Simulation summary

Formula & Space group & Method & Shear modulus [GPa] & Young's modulus [GPa] & Poisson ratio & Density [g/cm³] & Hydrostatic bulk modulus [GPa] & Universal anisotropy index & experiment \\
\hline
LiPO3 & P21/c & DFT-r2SCAN & 18.3 & 46.8 & 0.28 & 2.40 & 33.8 & 2.2 & LiPO3 (amorphous): Young's modulus = 46.3 GPa (293 K), Poisson's ratio = 0.28 (293 K), bulk modulus = 35.1 GPa (293 K); LiPO3 (phase not stated): density = 2.55 g/cm³ (powder, 293 K) \\
Zr3NiPd3As4 & Pm & DFT-r2SCAN & 55.3 & 146 & 0.32 & 8.08 & 134 & 0.24 & - \\
Sr5In & C2/m & DFT-r2SCAN & 9.9 & 24.2 & 0.22 & 3.15 & 14.4 & 1.3 & - \\
Ba2AuGeSi2 & Fmmm & DFT-r2SCAN & 41.9 & 102 & 0.21 & 6.21 & 57.9 & 0.26 & - \\
Sr2Cu2FeAlO7 & Ima2 & r2SCAN+U & 54.5 & 142 & 0.30 & 5.14 & 121 & 0.18 & - \\
Co2PtAl3 & P4/mmm & DFT-r2SCAN & 98.1 & 250 & 0.28 & 8.73 & 186 & 0.57 & - \\
TaRu3 & I4/mmm & DFT-r2SCAN & 138 & 358 & 0.30 & 13.8 & 295 & 0.73 & - \\
HfNiRhPd & Pmmm & DFT-r2SCAN & 99.5 & 257 & 0.29 & 12.7 & 206 & 0.42 & - \\
Sr4AgAuN2 & Amm2 & DFT-r2SCAN & 25.3 & 64.6 & 0.27 & 5.96 & 47.7 & 0.11 & - \\
Ti2NbZnN & P4/mmm & DFT-r2SCAN & 73.2 & 194 & 0.33 & 6.32 & 186 & 2.2 & - \\
HgZnSeS & R3m & r2SCAN+rVV10 & 19.7 & 53.6 & 0.36 & 6.55 & 64.4 & 1.1 & - \\
CoNi5 & C2/m & DFT-r2SCAN & 107 & 277 & 0.29 & 9.25 & 221 & 0.98 & - \\
Eu2Co12P7 & P-6 & DFT-r2SCAN & 108 & 270 & 0.25 & 8.04 & 183 & 0.05 & - \\
Ba3Pt4Bi4 & Immm & r2SCAN+rVV10 & 16.4 & 45.7 & 0.39 & 10.6 & 67.4 & 5.8 & - \\
Ag2Mn(BO3)2 & R-3 & r2SCAN+U & 39.2 & 107 & 0.36 & 5.57 & 126 & 4.8 & - \\
CaAg3O4 & Pm-3n & DFT-r2SCAN & 26.4 & 74.4 & 0.41 & 6.64 & 136 & 1.4 & - \\
YRh4Sn3 & R-3m & DFT-r2SCAN & 39.4 & 107 & 0.36 & 9.94 & 109 & 0.97 & - \\
SrZnSn2 & P2_1/m & DFT-r2SCAN & 23.5 & 60.3 & 0.28 & 5.93 & 44.9 & 0.68 & - \\
HfPd12Sn3 & P4/mmm & DFT-r2SCAN & 68.5 & 181 & 0.32 & 11.8 & 172 & 0.26 & - \\
Pb4Zn2Si3O11(SO4) & P2_1 & DFT-r2SCAN & 26.9 & 69.4 & 0.29 & 6.10 & 53.7 & 0.61 & density = 6.07 g/cm³ (queitite, calculated from X-ray cell) \\
SrCa2SbN & P4/mmm & DFT-r2SCAN & 48.6 & 114 & 0.17 & 4.11 & 57.7 & 0.09 & - \\
SrPdCuZn & R3m & DFT-r2SCAN & 25.2 & 66.0 & 0.31 & 6.26 & 55.4 & 1.2 & - \\
Sc3PdGa2AlGe2 & Amm2 & DFT-r2SCAN & 58.9 & 149 & 0.26 & 5.86 & 105 & 0.40 & - \\
Na3YBr6 & P2_1/c & r2SCAN+rVV10 & 10.2 & 26.3 & 0.29 & 3.70 & 20.9 & 0.43 & - \\
Ag2S & Cmcm & DFT-r2SCAN & 9.3 & 25.6 & 0.38 & 6.73 & 24.2 & 2.4 & Ag2S (P21/c): density = 7.326 g/cm³ (298 K) \\
SmAlO3 perovskite & - & DFT-r2SCAN & 125 & 309 & 0.24 & 7.17 & 197 & 0.19 & shear modulus = 123 GPa (perovskite, isotropic aggregate value), density = 7.161 g/cm³ (perovskite, from unit-cell volume), bulk modulus = 198 GPa (perovskite, isotropic aggregate) \\
ZrAu4Zn3 & R-3m & DFT-r2SCAN & 29.7 & 82.8 & 0.39 & 13.2 & 126 & 1.9 & - \\
Ba2YbSbO6 & Fm-3m & DFT-r2SCAN & 86.7 & 217 & 0.25 & 7.51 & 147 & 0.12 & - \\
ZrSb4O12 & I4/mmm & DFT-r2SCAN & 107 & 263 & 0.23 & 5.86 & 163 & 0.43 & - \\
MgTaPd6 & P4/mmm & DFT-r2SCAN & 81.8 & 213 & 0.30 & 11.6 & 180 & 0.77 & - \\
BaMg2(AsO4)2 & R-3 & DFT-r2SCAN & 47.3 & 114 & 0.21 & 4.55 & 52.5 & 1.5 & - \\
Mg3Ni4P4 & Immm & DFT-r2SCAN & 69.0 & 178 & 0.29 & 4.95 & 138 & 0.39 & - \\